ωB97M-V/C-PCM//B3LYP-D4 run on the aqueous cleavage of the Si-Ge bond of Si(OH)3-Ge(GeH3)3 (a cluster model of SiGe) by OH⁻, 3 further explicit waters, etchant at 1 mol/L, associative path (remark: this method missed its lab check; the change with temperature is unreliable; ωB97M-V's barriers for Ge and SiGe are far above those from measured etch rates) finished: base-10 logarithm of the per-bond Eyring rate in s⁻¹ at 80 °C and an etchant concentration of 1 mol L⁻¹ = 5.5